Calculated properties

Compound, System, Method, Remark, "Binding energy of 2 F atoms relative to separate interstitials 5.9 Å into amorphous In3GaZn2O8 (positive if bound), Fermi level at the amorphous In3GaZn2O8 valence-band edge [eV]", "E_bind (>0 if bound) with respect to 2 separate F_i at 5.9 Å inside a-In3GaZn2O8, E_F at the a-In3GaZn2O8 mid-gap [eV]"
an O vacancy with added 2 F near the interface of amorphous Al2O3 on amorphous In3GaZn2O8, 2.6 Å into the amorphous In3GaZn2O8 from interface 1, HSE06, one site in one model; the defect moves or rebonds away from this site; a lower structure may be missing; not checked against measurements, 1.98, 1.98